ordered Ga₀.₅Al₀.₅Sb (R3m)
functional: r²SCAN
calculated band-gap energy: 0.66 eV

Sr₃Sc₂O₆ (I4/mmm)
functional: G0W0 with spin-orbit coupling
calculated band-gap energy: 4.67 eV

Ag₂AlBSe₄ (I-4)
functional: HSE06
calculated band-gap energy: 2.36 eV

Cu₃SnP₇ (P2₁/m)
functional: HSEsol
calculated band-gap energy: 1.06 eV

HfZrO4 (P21)
functional: r²SCAN
calculated band-gap energy: 4.27 eV

Ag₂GeSeS₂ (Cmc2₁)
functional: HSE06
calculated band-gap energy: 1.46 eV

CsNaCdS2 (I-4m2)
functional: HSE06
calculated band-gap energy: 2.72 eV

ScNbB₃ (Cmcm)
functional: r²SCAN
calculated band-gap energy: 0.00 eV

BiSb (R3m)
functional: HSE06
remark: without spin-orbit coupling
calculated band-gap energy: 0.05 eV

Ba₂Lu₂O₅ (Ima2)
functional: HSE06
calculated band-gap energy: 3.80 eV

BaZnO2 (P3121)
functional: evGW0
calculated band-gap energy: 4.73 eV

Sr₂Al₂O₅ (Ima2)
functional: HSE06
calculated band-gap energy: 4.56 eV